Calculated properties

With DFT (LDA), we obtain for rhombohedral SrGaB2S6 in R-3 a V/N of 20.7 Å3/atom.